{"compound": "Hf2GaSb3", "space_group": "No. 115", "system": "Sb_Hf^×, 24-atom supercell", "method": "r2SCAN meta-GGA", "DOS within ~0.4 eV of E_F [states/eV per atom]": 0.378}
{"compound": "Ga2NAs", "space_group": "No. 156", "system": "As_i^×, 36-atom supercell", "method": "DFT (PBE)", "DOS within ~0.4 eV of E_F [states/eV per atom]": 0.185}
{"compound": "2H-SnS2", "space_group": "P-3m1", "system": "sheet, 1 layer", "method": "PBEsol+D3(BJ)", "calculated band gap [eV]": 1.53, "experiment": "SnS2 (P-3m1): band gap = 2.27 eV (monolayer)"}
{"compound": "carbon (C)", "space_group": "No. 166", "system": "2D form, 2L", "method": "optB86b-vdW", "remark": "doubtful", "WF [eV]": 4.40, "experiment": "C (graphene): work function = 4.5 eV (monolayer, pristine, undoped)"}
{"compound": "Ti2GaAs3", "space_group": "No. 187", "system": "V_Ti^×, 24-site supercell, all Δμ = 0 relative to the elemental phases", "method": "DFT (PBEsol)", "energy of formation [eV]": 2.53}
{"compound": "SnSi2CGe2", "space_group": "No. 44", "method": "PET-MAD-S 1.6 (machine-learned potential)", "atomic volume [Å³ per atom]": 19.0}
{"compound": "CdZnSSe", "space_group": "R3m", "system": "(11-20) surface, 8.0 Å film", "method": "MACE-MPA-0 (machine-learned potential)", "γ_surf [J/m²]": 0.20}
{"compound": "KMgAs", "space_group": "No. 186", "system": "(11-20) face, film thickness 6.7 Å", "method": "PET-OMat-S (machine-learned potential)", "γ_surf [J/m²]": 0.38}
{"compound": "pyrite-type platinum diantimonide", "system": "Sb_Pt^×, 24-atom supercell", "method": "DFT (PBEsol)", "DOS within ~0.4 eV of E_F [states/eV per atom]": 0.286}
{"compound": "Ti5Nb", "space_group": "No. 191", "system": "Nb_Ti^× (11-fold site), 36-atom supercell", "method": "r2SCAN+SOC", "DOS within ~0.4 eV of E_F [states/eV per atom]": 1.145}
{"compound": "magnesia (MgO)", "system": "(001)-oriented film, ~8 Å thick, outermost Mg replaced by Zn", "method": "HSE06@PBE", "ionization potential (IP) [eV]": 6.35}
{"compound": "In3Al2GaP3As3", "space_group": "No. 157", "method": "DFT (PBE)", "calculated Vickers hardness (empirical relation) [GPa]": 5.034, "polycrystalline longitudinal sound velocity [km s⁻¹]": 4.916, "aggregate shear-wave velocity V_S [km s⁻¹]": 2.764, "θ_D from elastic constants [K]": 313.5}